DFT results

Task: estimate the DFT (PBEsol) result for polar orthorhombic (Pca21) HfO2 with Y on 6.25% of the cation sites and Ta on 6.25% of the cation sites ((001) film at +2% biaxial strain, one quasi-random Hf28Y2Ta2O64 cell, uniform polarization reversal with the polar and spacer layers swapping roles) (remark: not checked against measurements).
Answer: switching barrier 12.1 meV per formula unit, energy of the reversed state relative to the start, with the dopants left in place -1.9 meV per formula unit and spontaneous polarization (half the charge switched along c) 46.3 μC/cm²